| crystal | space group | theory | mean atomic volume [Å3/atom] |
|---|---|---|---|
| NaCuOsO5 | C2/c | r2SCAN+U | 13 |
| OsBrCl6 | C2/c | r2SCAN+rVV10 | 28 |